First-principles data

## CdZn4Se4Te (R3m), (11-20)-oriented surface, 8.2 Å film
SOGGA results
CBM depth below vacuum: 3.88 eV

## CuAl2AsSe2 (I-4m2), (100)-oriented surface, 7.9 Å film
vdW-DF2 results
CBM depth below vacuum: 4.53 eV

## Hf3TiS4Se4 (Cm), isolated sheet, 2 layers
MVS results
remark: doubtful
CBM depth below vacuum: 5.70 eV

## InSnSe3 (P-1), (001)-oriented surface, 7.2 Å film
optPBE-vdW results
CBM depth below vacuum: 3.79 eV

## ZrTiO4 (P2/c), (010) surface, 15.4 Å film
PBEsol results
CBM depth below vacuum: 4.81 eV

## W2MoS4Te2 (Cm), isolated sheet, 1 layer
HSE12s results
remark: doubtful
CBM depth below vacuum: 3.15 eV

## foordite SnNb2O6, (001)-oriented surface, 8.3 Å film
HSE06 results
CBM depth below vacuum: 3.93 eV

## Ca2BiF (P21/c), (001) surface, 10.3 Å film
r2SCAN results
CBM depth below vacuum: 2.31 eV

## Pt3TiTeSe7 (Cm), isolated sheet, 1 layer
r2SCAN+rVV10 results
remark: doubtful
CBM depth below vacuum: 5.13 eV

## Pb2SO4F2 (C2/c), (001)-oriented surface, 16.4 Å film
PBEsol results
CBM depth below vacuum: 2.04 eV

## Rb2ZrCl4Br2 (C2/m), (010)-oriented surface, 10.9 Å film
r2SCAN results
CBM depth below vacuum: 3.64 eV

## KNa2P (Pmmn), (100)-oriented surface, 14.7 Å film
HSE06 results
CBM depth below vacuum: 2.77 eV